| Formula | Case | Theory | Remark | Eth (thermochemical, 0 K) [eV] |
|---|---|---|---|---|
| the gas-phase dissociative electron attachment e⁻ + Ir(acac) → Ir + acac⁻ | acac: acetylacetonato | ωB97M-V//ωB97X-D3(BJ) | not checked against measurements; includes a large, rough spin-orbit shift | 0.38 |